First-principles data

Crystal, Space group, Theory, Result
Al1 Pt4 Zn3, "I4/mmm, tetragonal", SevenNet-l3i5 (machine-learned potential), formation energy per atom -0.7 eV atom⁻¹
Al1 Pd1 Zr1, "P6_3/mmc, hexagonal", PET-OMat-S (machine-learned potential), average volume per atom 18 A^3/atom